Simulation summary

At the r²SCAN level, the (100) facet of La2Ir3PtAl4 (P-4m2) (terminated by LaIrPtAl2 over LaIr2Al2) shows an E_vac − E_F of 3.89 eV.
According to r²SCAN, the (100) facet of Ba2TiIrO6 (Fm-3m) (terminated by Ba2O2 over TiIrO4) has an E_vac − E_F of 1.90 eV.
According to r²SCAN, the (311) surface of DyPtSb (F-43m) (ending in half a plane of Pt over Sb) has an E_vac − E_F of 4.42 eV.
At the r²SCAN level, the (201) facet of HfZr4TiSi4 (P4/m) (terminated by 2 Si over 2 Zr) shows an E_vac − E_F of 4.09 eV.